Task: estimate the PBEsol+DMFT result for NbB2 (space group P63/mmc).
Answer: largest paramagnetic-state d-shell local moment at long times 0.000 μB, maximum instantaneous local moment of a d shell 1.678 μB and quasiparticle mass renormalisation 1.061

Task: estimate the HSE06 result for ordered Ba0.375Ca0.125Sr0.5Cd (space group R3m).
Answer: average DOS within approximately ±0.4 eV of the Fermi level 0.741 states/eV per atom and mixing energy relative to BaSrCd2 and CaSrCd2 in the R3m structure 3.737 meV/atom

Q: What does PBEsol give for the (110) surface of NH4At (space group P-43m) (9.2 Å film)?
A: The valence band maximum below the vacuum level is 4.84 eV.

Task: estimate the r²SCAN result for Ba3SrN2FBr (space group Pm).
Answer: formation energy from the elements -1.77 eV atom⁻¹

Task: estimate the HSE06 result for ScAu8Ga2 (001) (space group P-1) (thickness t = 14.8 Å).
Answer: average DOS within approximately ±0.2 eV of the Fermi level 0.266 states/eV per atom

Q: What does PBEsol give for NbW2Mo8 (100) (space group C2/m) (thickness t = 5.6 Å)?
A: The surface formation energy is 3.89 J/m^2.

Q: What does PBEsol give for a thin (100)-oriented layer of Mg2LaZn2 (approximately 9 Å thick, indexed in the ordered unit cell, with Y on the outermost La sites)?
A: The electron work function is 3.55 eV.

Q: What does r²SCAN give for the (110) surface of Zr4CN3 (space group P4/mmm) (4.6 Å film)?
A: The electron work function is 2.52 eV.

Task: estimate the r2SCAN+rVV10 result for N_{S} (next to 3 Cd) in PbCd3S4 (space group Cm) (sublattice concentration 1/16).
Answer: net μ_spin per cell 1 μB and largest local spin magnetic moment μ_spin 0.543 μB

Q: What does PBEsol give for In_{Sn} in Ga5AlSn (space group P4/mmm) (sublattice concentration 1/4)?
A: The average DOS within approximately ±0.4 eV of the Fermi level is 0.396 states/eV per atom.

Q: What does PBEsol give for Ag_{Rh} in Rh2NiSn (space group Fm-3m) (sublattice concentration 1/16)?
A: The lattice constant a is 6.121 Å, the ⟨d⟩ from the doped site to its 8 NNs is 2.682 Å and the volumetric strain based on volume per atom is 0.661 %.

Task: estimate the OFR2 result for Zr4AlC3 (space group P63/mmc).
Answer: average DOS within approximately ±0.4 eV of the Fermi level 0.256 states/eV per atom

Q: What does PBEsol give for Hf2CrSi2 (100) (space group P4/mbm) (thickness t = 12.8 Å)?
A: The surface formation energy is 2.64 J/m^2.

Task: estimate the HSE06 result for ordered Mg0.25Cd0.25Zn0.5Se (space group Cm).
Answer: formation energy from the elements -0.97 eV atom⁻¹

Task: estimate the HSE06 result for RaMnSbF (101) (space group P4/nmm) (thickness t = 8.2 Å) (remark: not the ground state).
Answer: total magnetic moment per atom 1.23 μB/atom

Q: What does SCAN+rVV10 give for CaMg2S3 (010) (space group Immm) (thickness t = 8.1 Å) (remark: doubtful: it includes the strain energy of another functional's geometry)?
A: The surface formation energy is 0.56 J/m^2.

Task: estimate the AM05 result for Ga2AlAs2Sb (space group Pm).
Answer: calculated max. energy gap near EF 0.422 eV and calculated energy gap between occupied and unoccupied states 0.422 eV

Q: What does r²SCAN give for Bi_{Ti} (site 5 of 6) in Magnéli phase Ti6O11 (sublattice concentration 1/12)?
A: The average DOS within approximately ±0.4 eV of the Fermi level is 0.363 states/eV per atom, the near-EF spin polarization is 48.16 %, the net μ_spin per cell is 2.997 μB and the largest local spin magnetic moment μ_spin is 0.483 μB.

Task: estimate the r²SCAN result for CoAgAl2 (110) (space group Fm-3m) (thickness t = 4.2 Å).
Answer: calculated electronic band gap 0.00 eV

Q: What does HSE12s give for AuSb (space group Fm-3m)?
A: The average DOS within approximately ±0.2 eV of the Fermi level is 0.423 states/eV per atom and the avg. Fermi velocity vF is 14.25 10⁵ m/s.

Task: estimate the r²SCAN result for YPd2ZnGa2 (11-20) (space group P-3m1) (thickness t = 8.5 Å).
Answer: surface formation energy 1.34 J/m^2

Task: estimate the HISS result for C_{N} in hexagonal trinickel nitride (sublattice concentration 1/6).
Answer: average DOS within approximately ±0.4 eV of the Fermi level 0.362 states/eV per atom

Task: estimate the LDA result for a neutral In vacancy (site 1 of 5) in In5GaAl2As8 (space group Pm) (32-atom cell, from the pure elements) (remark: doubtful: it includes the strain energy of another functional's geometry).
Answer: energy of formation 3.43 eV

Q: What does WC give for orthorhombic platinum monosilicide (110) (space group Pnma) (thickness t = 4.5 Å)?
A: The calculated electronic band gap is 0.00 eV.
Measurements on bulk PtSi (B31, Pnma) find a band gap of 0 eV (a metal, no gap).